PBEsol+DMFT run on VS in Pnma finished: maximum dynamically screened moment of a d shell in the paramagnetic state = 0.394 Bohr magnetons, largest instantaneous d-shell magnetic moment = 1.883 Bohr magnetons, quasi-particle mass in units of the bare band mass = 1.484
PBEsol+D3(BJ) run on aluminum antimonide, under uniaxial strain of +2% in the [110] direction finished: lowest zone-center optical phonon frequency (negative if imaginary) = 324.6 cm^-1